Calculated properties

Task: estimate the rVV10 result for Pt2TaS3Se3 in P3m1 (-2.4% uniaxial strain along [1-100], other dimensions held).
Answer: lowest optical phonon frequency at Γ (imaginary shown as negative) 22.97 cm^-1

Q: What does r2SCAN meta-GGA give for NaAgPtF6 in P312?
A: The lowest optical phonon frequency at Γ (imaginary shown as negative) is -35.23 cm^-1, the average ε_∞ is 2.532, the isotropically averaged refractive index n(λ → ∞) is 1.591 and the optical birefringence (extraordinary minus ordinary) is -0.145.